With DFT-PBEsol, we obtain for the (110) surface of SrLa4Se5 (I4/mmm) (6.0 Å film) a surface energy of 0.54 J/m².
With AM05, we obtain for a (11-20)-oriented AlTaN2 surface (P3m1, #156) (4.7 Å thick) (remark: doubtful: it includes the strain energy of another functional's geometry) a surface energy of 1.67 J/m².
Calculations on a (110)-oriented NbVO4 surface (C2/c, #15) (8.8 Å thick) with HSE12 (remark: doubtful: it includes the strain energy of another functional's geometry) yield a surface energy of 1.20 J/m².
Calculations on a (001)-oriented Ni4Mg2C surface (I41/amd, #141) (11.2 Å thick) with BLYP (remark: doubtful: it includes the strain energy of another functional's geometry) yield a surface energy of 1.11 J/m².
Calculations on a (11-20)-oriented CuRh3 surface (P-6m2, #187) (5.3 Å thick) with PET-MAD-S 1.6 (machine-learned potential) yield a surface energy of 2.50 J/m².
Calculations on a (010)-oriented Ni5Ir surface (Cm, #8) (7.6 Å thick) with DFT-r2SCAN yield a surface energy of 2.41 J/m².
With DFT-PBEsol, we obtain for a (100)-oriented Sn2InY2 surface (P4/mbm, #127) (15.4 Å thick) a surface energy of 0.89 J/m².
With HSEsol+SOC, we obtain for a (110)-oriented MoW2Nb surface (Fm-3m, #225) (9.0 Å thick) (remark: doubtful: it includes the strain energy of another functional's geometry) a surface energy of 3.52 J/m².
Calculations on the (101) surface of MoCuAl4 (P4/mmm) (6.7 Å film) with vdW-DF3-opt1 (remark: doubtful: it includes the strain energy of another functional's geometry) yield a surface energy of 1.14 J/m².
With rMS-RPBEl, we obtain for the (001) surface of PtCu3Zn (C2/m) (16.5 Å film) (remark: doubtful: it includes the strain energy of another functional's geometry) a surface energy of 1.35 J/m².
With DFT-PBEsol, we obtain for the (010) surface of NaO3 (Imm2) (16.2 Å film) a surface energy of 0.50 J/m².
Calculations on a (001)-oriented Sn6Ru4Ce surface (I-42m, #121) (14.6 Å thick) with HISS (remark: doubtful: it includes the strain energy of another functional's geometry) yield a surface energy of 1.70 J/m².
Calculations on the (11-20) surface of MoPd2 (R-3m) (11.0 Å film) with DFT-r2SCAN yield a surface energy of 1.89 J/m².
With DFT-r2SCAN, we obtain for a (11-20)-oriented Nb2Ta6Ti surface (P-3m1, #164) (6.9 Å thick) a surface energy of 2.43 J/m².
Calculations on a (110)-oriented CuPd3Pt2 surface (P4/mmm, #123) (5.8 Å thick) with DFT-HSE06 (remark: doubtful: it includes the strain energy of another functional's geometry) yield a surface energy of 1.65 J/m².
With DFT-r2SCAN, we obtain for a (110)-oriented Pd3CrTi4 surface (P4/mmm, #123) (10.3 Å thick) (remark: doubtful) a surface energy of 1.68 J/m².
With HSEsol, we obtain for a (001)-oriented AgW surface (Cmme, #67) (9.3 Å thick) (remark: doubtful: it includes the strain energy of another functional's geometry) a surface energy of 1.20 J/m².
Calculations on the (110) surface of Ca3MgIn4 (P4/mmm) (13.1 Å film) with DFT (LDA) (remark: doubtful: it includes the strain energy of another functional's geometry) yield a surface energy of 0.71 J/m².
With HSE12+SOC, we obtain for a (110)-oriented MoW2ZrN2 surface (P4mm, #99) (8.5 Å thick) (remark: doubtful: it includes the strain energy of another functional's geometry) a surface energy of 2.15 J/m².
Calculations on a (10-10)-oriented CuMgCa surface (P-62m, #189) (19.5 Å thick) with vdW-DF3-opt1 (remark: doubtful: it includes the strain energy of another functional's geometry) yield a surface energy of 0.88 J/m².
With r2SCAN+D4+SOC, we obtain for a (11-20)-oriented ordered Cs0.5Rb0.5CdP surface (P-3m1, #164) (11.0 Å thick) a surface energy of 0.50 J/m².
With mBEEF, we obtain for the (100) surface of Ru2Co3 (C2/m) (7.2 Å film) (remark: doubtful: it includes the strain energy of another functional's geometry) a surface energy of 2.67 J/m².
Calculations on a (110)-oriented CuCaO2 surface (Cmmm, #65) (8.1 Å thick) with DFT-PBEsol yield a surface energy of 1.20 J/m².
Calculations on a (11-20)-oriented NiLaSb surface (P63/mmc, #194) (8.7 Å thick) with MACE-MPA-0 (machine-learned potential) yield a surface energy of 1.01 J/m².